Simulation summary

| compound | system | functional | remark | thermochemical threshold at 0 K [eV] |
|---|---|---|---|---|
| gas-phase dissociative ionization e⁻ + ReO2(NMe2) → ReO(NMe2) + O⁺ + 2 e⁻ | - | B2GP-PLYP-D3(BJ)//ωB97X-D3(BJ) | not checked against measurements | 21.17 |
| gas-phase ion-pair formation e⁻ + MoO2(NEtMe) → MoO(NEtMe)⁺ + O⁻ + e⁻ | - | ωB97M-V//ωB97X-D3(BJ) | not checked against measurements | 12.06 |
| gas-phase ion-pair formation e⁻ + MoO2Cl2(NMe3) → MoO2Cl2⁻ + NMe3⁺ + e⁻ | - | B2GP-PLYP-D3(BJ)//ωB97X-D3(BJ) | not checked against measurements | 6.33 |
| gas-phase dissociative ionization e⁻ + SiMe3(OCH2CF3) → SiMe2(OCH2CF3)⁺ (rearranged) + CH3 + 2 e⁻ | - | B2GP-PLYP-D3(BJ)//ωB97X-D3(BJ) | not checked against measurements | 9.87 |
| the gas-phase ion-pair formation e⁻ + TiO(OH) → TiO⁺ + OH⁻ + e⁻ | - | ωB97M-V//ωB97X-D3(BJ) | not checked against measurements | 9.75 |
| electron-impact ion-pair formation from gas-phase GaF₂Br giving GaF₂⁺ and Br⁻ | - | PBE0-D3(BJ)//ωB97X-D3(BJ) | not checked against measurements | 9.56 |
| gas-phase dissociative electron attachment e⁻ + Mg(NHMe)2 → Mg(NHMe)⁻ + NHMe | - | r2SCAN-D4//ωB97X-D3(BJ) | not checked against measurements | 1.91 |
| the gas-phase ion-pair formation e⁻ + In(CH2SiMe3)Cl2 → InCl2⁻ + CH2SiMe3⁺ (rearranged) + e⁻ | - | PBE0-D3(BJ)//ωB97X-D3(BJ) | not checked against measurements | 5.84 |
| process e⁻ + CF₃OO → CF₃⁻ + O₂ (DEA, gas phase) | parent molecule: trifluoromethylperoxyl radical | r2SCAN-D4//ωB97X-D3(BJ) | not checked against measurements | -0.09 |
| the gas-phase dissociative ionization e⁻ + TiMe2 → TiMe + CH3⁺ + 2 e⁻ | - | r2SCAN-D4//ωB97X-D3(BJ) | not checked against measurements | 12.69 |
| dissociative attachment process e + GeHCl → H + GeCl⁻ in the gas phase | - | PBE0-D3(BJ)//ωB97X-D3(BJ) | not checked against measurements | 1.35 |
| electron-induced ion-pair dissociation of gaseous Ru(C₂H₄)(CO)₃ into C₂H₄⁺ and Ru(CO)₃⁻ | - | B2GP-PLYP-D3(BJ)//ωB97X-D3(BJ) | not checked against measurements | 9.89 |
| the gas-phase dissociative electron attachment e⁻ + SiMe2(vinyl) → SiMe(vinyl) + CH3⁻ | - | PBE0-D3(BJ)//ωB97X-D3(BJ) | not checked against measurements | 2.86 |
| gas-phase dissociative ionization e⁻ + MoCl3(NCMe) → MoCl3⁺ + MeCN + 2 e⁻ | NCMe: acetonitrile | ωB97M-V//ωB97X-D3(BJ) | not checked against measurements | 9.87 |
| gas-phase dissociative ionization e⁻ + N2 → N⁺ + N + 2 e⁻ | parent molecule: nitrogen | r2SCAN-D4//ωB97X-D3(BJ) | - | 24.17 |
| gas-phase dissociative ionization e⁻ + Te(iPr)Cl → TeCl + iPr⁺ + 2 e⁻ | - | CCSD(T)//ωB97X-D3(BJ) | not checked against measurements | 9.55 |